Computed values

Compound & Case & Functional & Remark & Result \\
\hline
carbon vacancy near the interface of SiO$_{2}$ with the two polar faces of 4H-SiC in model 3 & depth 0.7 Å in 4H-SiC from interface 2, C-face (000-1) 4H-SiC/SiO$_{2}$, 4-fold Si-coordinated site & HSE06 hybrid DFT & one site in one model; a metastable level; the defect moves or rebonds away from this site; not converged with the cell's size; this method missed its lab check & E(+2/+1) − E$_{V}$ in terms of the 4H-SiC valence band edge 2.83 eV; thermodynamic charge-transition level ε(+2/+1) below the conduction-band minimum of 4H-SiC 0.30 eV; (+2/+1) charge transition level above the VBM of amorphous SiO$_{2}$ 5.48 eV; E$_{CBM}$(a-SiO$_{2}$) − ε(+2/+1) 2.00 eV \\
C vacancy near the Al$_{2}$O$_{3}$/4H-SiC(0001) interface & within the 4H-SiC layer, 4.0 Å from its Si-polar (0001) face adjoining Al$_{2}$O$_{3}$ at interface 1, site bonded to 4 Si & HSE06 hybrid DFT & one site in one model; this method missed its lab check & E(-1/-2) − E$_{V}$ in terms of the 4H-SiC valence band edge 2.81 eV; thermodynamic charge-transition level ε(-1/-2) below the conduction-band minimum of 4H-SiC 0.32 eV; (-1/-2) charge transition level above the VBM of amorphous Al$_{2}$O$_{3}$ 4.34 eV; E$_{CBM}$(a-Al$_{2}$O$_{3}$) − ε(-1/-2) 1.09 eV \\